Calculated properties

According to DD-PBE0 on HSE06 geometries, a V_In center in bixbyite In₂O₃ [#206] (charge +2, spin 3/2, on the In site with 6 O at a mean 2.19 Å, about C2 symmetry, nucleus: In with 6 O at 2.10 to 2.27 Å, 2.27 Å from the atom with the most spin, mean of 2 alike) (remark: a lower, rearranged state exists; the state is in doubt; the ground state is unsure; the isotropic part lacks core polarization) has an indium-115 isotropic HFC constant of -29.9 MHz and an anisotropic ¹¹⁵In hyperfine interaction constant b (A∥ = a + 2b) of -0.43 MHz.